Calculated properties

r2SCAN meta-GGA run on LiSbS2 (space group P4/mmm) finished: formation energy = -0.73 eV per atom